First-principles data

r2SCANh gives BaSrTiTcO6 in F-43m a μ_0M of 0.00 T. HSE06 gives cubic InNa₃F₆ in No. 225 a calculated smallest direct gap of 6.95 eV, a density ρ of 3.25 g/cm³ and an energy above the lowest-energy combination of other phases of 125 meV per atom. r²SCAN predicts that A-site-ordered perovskite Fe₄Cu₃LaO₁₂ has a ΔE_f of -1.58 eV atom⁻¹. r2SCAN+U gives orthorhombic PdFeRbF₆ in No. 47 a volume per atom of 15.6 Å³ per atom. r2SCAN+D4 predicts that orthorhombic BOF in No. 31 has a volume per atom of 8.7 Å³ per atom. r2SCAN+U predicts that trigonal FeAs₂O₆ in No. 162 has a bulk elastic modulus of 163 GPa. PBE gives tetragonal Ir₂CeB₂C in No. 139 a magnetic moment of 0.00 Bohr magnetons per atom. PBE predicts that half-Heusler BiNiY has a magnetic moment of 0.00 Bohr magnetons per atom.